First-principles data

According to r²SCAN, bismuth indate in R3c, rhombohedral has a clamped-ion permittivity ε_∞ computed with the r2SCAN functional of 5.33. According to r²SCAN, KPb2Ta3O10 in P4/mmm has a clamped-ion permittivity ε_∞ computed with the r2SCAN functional of 4.58. According to r²SCAN, rubidium chromate in Pnma, orthorhombic has a clamped-ion permittivity ε_∞ computed with the r2SCAN functional of 2.75. According to r²SCAN, KLi₂S₄Sb in I4̄2m, tetragonal has a clamped-ion permittivity ε_∞ computed with the r2SCAN functional of 4.12. According to r²SCAN, Ag₂ClGaS₂ in Cmc2₁, orthorhombic has a clamped-ion permittivity ε_∞ computed with the r2SCAN functional of 5.43. At the r²SCAN level, zincblende boron phosphide in F4̄3m, cubic shows a clamped-ion permittivity ε_∞ computed with the r2SCAN functional of 8.74. When it is measured, the electronic permittivity is 8.2 (zinc-blende). At the r²SCAN level, Cd₂H₂O₃ in P3̄m1, trigonal shows a clamped-ion permittivity ε_∞ computed with the r2SCAN functional of 3.94. According to r²SCAN, AgBr₅La₂S in Pm, monoclinic has a clamped-ion permittivity ε_∞ computed with the r2SCAN functional of 4.98. According to r²SCAN, MoO₃·H₂O in Cm, monoclinic has a clamped-ion permittivity ε_∞ computed with the r2SCAN functional of 4.19. At the r²SCAN level, In(H2PO2)3 in R-3 shows a clamped-ion permittivity ε_∞ computed with the r2SCAN functional of 2.68. At the r²SCAN level, Cl₂Cs₂I₂Sn in Fmm2, orthorhombic shows a clamped-ion permittivity ε_∞ computed with the r2SCAN functional of 3.97. At the r²SCAN level, Ge₂HSi in R3̄m, rhombohedral shows a clamped-ion permittivity ε_∞ computed with the r2SCAN functional of 9.82.